- aqueous species Cr(OH)(H2O)5²⁺, quartet state, octahedral geometry: ωB97M-V/SMD//B3LYP-D4 with no outer waters IAO partial charge of Cr 1.58 e, IAO group charge averaged over the water ligands 0.19 e, q_IAO(OH ligand) -0.53 e, intrinsic atomic orbital (IAO) charge of the most positive hydrogen 0.449 e, spin population on Cr 2.90